Computed values

crystal	symmetry	system	theory	result
Cs2Mg2BiSb	P4mm, no. 99	Sb-121 Mossbauer data	r²SCAN+rVV10	Sb Mössbauer shift δ (w.r.t. InSb) 1.11 mm/s; electric quadrupole interaction parameter eQV_zz for antimony 0.43 mm/s; electric field gradient Vzz at Sb -0.98 ×10²¹ V/m²; asymmetry parameter of the electric field gradient at Sb 0.00
ordered LaSb0.5As0.5	R-3m, no. 166	-	r²SCAN+rVV10	C11 110 GPa; C12 33.5 GPa; C13 46.7 GPa; C33 99.7 GPa; C44 53.1 GPa; C14 18.3 GPa
Sc4BCl5	C2/m, no. 12	-	r2SCAN	mean atomic volume 21 Å³ per atom
γ-Ni2Zn11	-	-	r2SCAN	E_f -0.2 eV atom⁻¹
NaBa2Al2H11	I4/mmm	-	r²SCAN + spin-orbit coupling	spin splitting ΔEVB 0.00 meV; valence-band spin-splitting strength αv 0.00 eV Å; spin splitting of the conduction band 0.00 meV; spin-splitting parameter α of the conduction band 0.00 eV Å
TiTaNi4	P4/mmm, no. 123	-	r2SCAN	Ti 3d projected DOS at the Fermi level (states/eV per Ti atom) 0.38; Ta 5d projected DOS at the Fermi level (states/eV per Ta atom) 0.35; Ni 3d projected DOS at the Fermi level (states/eV per Ni atom) 0.28
C2H8ClNS	P21/c, no. 14	-	r²SCAN+rVV10	n-type DOS effective mass 2.6 m0; conduction band effective density of states Nc at 300 K 1e+20 cm⁻³; splitting between the lowest and second-lowest conduction bands 0.00 eV; valence-band hole effective mass 10 m0; mdh* 16 m0; effective density of states for holes at T = 300 K 1.6e+21 cm⁻³
HfPt9In2	P4/mmm, no. 123	-	r2SCAN	imaginary part of the interband dielectric function at 0.5 eV 28; imaginary part of the interband dielectric function at 0.75 eV 41; imaginary part of the interband dielectric function at 1 eV 31; imaginary part of the interband dielectric function at 1.25 eV 23; imaginary part of the interband dielectric function at 1.5 eV 26; imaginary part of the interband dielectric function at 2 eV 42
YMgPdZn	F-43m, no. 216	-	r2SCAN	real dielectric function ε1(633 nm) -7.5; imaginary part of the dielectric function at 633 nm 5.3
BaRh2GeAs	I4mm, no. 107	-	r2SCAN	mean atoms-in-molecules (AIM) basin volume for Ba 26.8 Å3; mean atoms-in-molecules (AIM) basin volume for Rh 19.0 Å3; mean atoms-in-molecules (AIM) basin volume for Ge 21.3 Å3; mean atoms-in-molecules (AIM) basin volume for As 22.1 Å3
Hf3Ga4	Cmcm	-	r2SCAN	imaginary part of the interband dielectric function at 0.5 eV 60; imaginary part of the interband dielectric function at 0.75 eV 29; imaginary part of the interband dielectric function at 1 eV 20; imaginary part of the interband dielectric function at 1.25 eV 19; imaginary part of the interband dielectric function at 1.5 eV 18; imaginary part of the interband dielectric function at 2 eV 21
Y2Ag2SeS3	Cm, no. 8	-	r2SCAN	splitting of the top two valence bands 0.49 eV
Mn7GaN2	P4/mmm, no. 123	-	r2SCAN	average Bader charge of Mn 0.56 e; average Bader charge of Ga -0.60 e; average Bader charge of N -1.67 e
SnSbAs	Imm2	-	r²SCAN+rVV10	CIELAB lightness L* 88; a* 1; yellowness (b*) -1; CIE 1976 a,b chroma 2
HfFeCo4	F-43m, no. 216	-	r2SCAN	shear modulus 77.1 GPa; Young's modulus of elasticity 204 GPa; Poisson's ratio ν 0.32; crystal density 10.3 g/cm^3; bulk modulus under hydrostatic loading 190 GPa; elastic anisotropy index Aᵁ 1.0
CeCrF5	C2/c, no. 15	-	r²SCAN+U	magnetization 0.49 T
M'-LuTaO4	P2/c	-	r2SCAN	C44 50.6 GPa; C55 80.1 GPa; C66 73.9 GPa; C15 10.2 GPa; C25 -24.0 GPa; C35 12.8 GPa
KAmSiSe4	P21, no. 4	-	r²SCAN+rVV10	E_f -1.3 eV atom⁻¹
LaNiIn5	P4/mmm, no. 123	-	r2SCAN	unsigned quadrupole coupling constant (QCC) of Ni 3.73 MHz; frequency of the uppermost Ni NQR line 1.86 MHz
C7H7BF3KO	Pca21, no. 29	-	r²SCAN+rVV10	energy above the convex hull 201 meV per atom; cohesive energy 5.00 eV atom⁻¹; crystal density 1.64 g/cm^3
MgBeS2	I-42d, no. 122	-	r2SCAN	C11 118 GPa; C12 57.7 GPa; C13 61.8 GPa; C33 89.7 GPa; C44 52.1 GPa; C66 42.5 GPa
LaPt5Ge2	Immm, no. 71	-	r2SCAN	B0 174 GPa
CePt3B	P4mm, no. 99	-	r2SCAN	real dielectric function ε1(633 nm) 2.5; imaginary part of the dielectric function at 633 nm 34
AgAu2	I4/mmm	-	r2SCAN	C11 181 GPa; C12 106 GPa; C13 126 GPa; C33 157 GPa; C44 34.4 GPa; C66 14.7 GPa